| crystal | space group | method | result |
|---|---|---|---|
| Mg2NiAuN (magnesium nickel gold nitride) | No. 123 | HSE06 hybrid DFT | calculated bandgap 0.0 eV |
| LaY3Au4 intermetallic | No. 166 | r2SCAN meta-GGA | unscreened Drude plasma energy 4.17 eV; minimum Drude plasma frequency over polarization directions 4.10 eV; first (lowest) plasmon energy 12.01 eV; −Re(ε)/Im(ε) at a wavelength of 633 nm 0.43; fraction of incident sunlight absorbed by an opaque specimen 38 %; light transmittance τv of a 10 nm layer 41 % |
| thiospinel CuIr2S4 | Fd-3m | r2SCAN meta-GGA | imaginary part of the interband dielectric function at 0.5 eV 30; imaginary part of the interband dielectric function at 0.75 eV 12; imaginary part of the interband dielectric function at 1 eV 2.0; imaginary part of the interband dielectric function at 1.25 eV 1.9; imaginary part of the interband dielectric function at 1.5 eV 3.6; imaginary part of the interband dielectric function at 2 eV 5.2 |
| Sr2CeIrO6 (strontium cerium iridium oxide) | No. 14 | r2SCAN meta-GGA | lightness (L*) 46; colour parameter a* 10; color parameter b* -3; C*ab 11 |
| Ni5SiSb | No. 123 | r2SCAN meta-GGA | Ni 3d projected DOS at the Fermi level (states/eV per Ni atom) 0.46; Si 3p projected DOS at the Fermi level (states/eV per Si atom) 0.11; Sb 5s projected DOS at the Fermi level (states/eV per Sb atom) 0.026; Sb 5p projected DOS at the Fermi level (states/eV per Sb atom) 0.47 |
| MgCoGe (magnesium cobalt germanide) | No. 129 | r2SCAN meta-GGA | plasma frequency ωp 4.50 eV; Fermi-surface rms average of vF 5.48 ×10⁵ m/s; electrical resistivity times electron MFP 13.7 ×10⁻¹⁶ Ω m²; lowest Drude plasma frequency 4.37 eV; maximum Drude plasma frequency 4.75 eV; resistivity × MFP along the best axis 12.4 ×10⁻¹⁶ Ω m² |
| Ag2Ga7 | P-31m | r2SCAN meta-GGA | electric field gradient (EFG) Vzz at silver nuclei -2.70 ×10²¹ V/m²; Ag-site field-gradient asymmetry parameter 0.00 |
| C10H12IN5O3 | P21 | r2SCAN+rVV10 | mean net atomic charge of C from Bader analysis 0.62 e; mean net atomic charge of H from Bader analysis 0.22 e; mean net atomic charge of O from Bader analysis -1.17 e; mean net atomic charge of N from Bader analysis -1.11 e; mean net atomic charge of I from Bader analysis 0.26 e |
| Y6C2NSe3 | No. 12 | r2SCAN meta-GGA | ⟨V_Bader⟩(Y) 14.6 Å³; ⟨V_Bader⟩(C) 21.2 Å³; ⟨V_Bader⟩(N) 18.6 Å³; ⟨V_Bader⟩(Se) 29.3 Å³ |
| Pb3Ga3Ge2SbO14 | No. 150 | r2SCAN shifted to the HSE06 gap | energy at which direct absorption first reaches 1 per micrometre 4.61 eV; calculated optical absorption onset relative to Eg 0.74 eV; energy at which direct absorption first reaches 10 per micrometre 5.01 eV; direct contribution to the absorption coefficient at 589 nm 0.00 per μm; theoretical maximum power conversion efficiency of a 0.5 μm thick solar cell from direct absorption 0.0 % |
| Ba3YIr2O9 | P-3m1 | r2SCAN meta-GGA | shear modulus 79.0 GPa; modulus of elasticity in tension 204 GPa; lateral contraction ratio ν 0.29; density 8.13 g/cm^3; incompressibility K 162 GPa; universal anisotropic index 0.06 |
| Rh2Ga9 intermetallic | No. 7 | r2SCAN meta-GGA | lightness (L*) 83; colour parameter a* 0.00; color parameter b* -1; C*ab 1 |
| Sr2Zn3As2O2 | I4/mmm | r2SCAN meta-GGA | shear modulus 46.6 GPa; modulus of elasticity in tension 116 GPa; lateral contraction ratio ν 0.24; density 5.81 g/cm^3; incompressibility K 70.8 GPa; universal anisotropic index 0.33 |
| MoAlGe (molybdenum aluminum germanide) | No. 153 | r2SCAN meta-GGA | average imaginary part of the interband relative permittivity (800–2500 nm) 15 |
| CsRbPuBr6 (cesium rubidium plutonium bromide) | No. 9 | r2SCAN+U | cesium 5p occupation number per atom 6.0; centre of gravity of the occupied Cs 5p states with respect to the top of the valence band -6.61 eV; rubidium 4p occupation number per atom 6.0; centre of gravity of the occupied Rb 4p states with respect to the top of the valence band -9.52 eV; plutonium 6d occupation number per atom 2.3; plutonium 5f occupation number per atom 4.9 |
| RbSn3Cl7 (rubidium tin chloride) | No. 12 | r2SCAN meta-GGA | Eg (r2SCAN, no SOC) 2.61 eV |